Computed values

Task: estimate the DFT-r2SCAN result for SiN₂ in Pa-3 (ε_biax = +1.2% in the (001) plane).
Answer: average volume per atom 7.4 Å³ per atom

Task: estimate the rVV10 result for Ge2Bi2S2Te3 in R3m.
Answer: ΔEf -0.21 eV atom⁻¹

Q: What does DFT-PBEsol give for InSr₃O in Pm-3m (ε_biax = -1% in the (001) plane)?
A: The DOS within ~0.2 eV of EF is 0.965 states/eV per atom, the unscreened plasma energy averaged over polarisation directions is 2.810 eV, the Drude plasma frequency for light polarized in the basal plane is 2.876 eV, the bare c-axis plasma frequency ωp,c is 2.674 eV, the ρ × λ (directional average) is 22.28 10⁻¹⁶ Ω m² and the ρλ figure of merit for basal-plane transport is 21.08 10⁻¹⁶ Ω m².

Task: estimate the HSE06+BSE result for GaBiF₆ in R-3 (ε_biax = +1% in the (11-20) plane, all other strains zero).
Answer: Eb (lowest direct exciton) 1.308 eV, excitation energy of the lowest-lying bright excitonic state 5.332 eV and refractive index at 589 nm including excitonic effects 1.695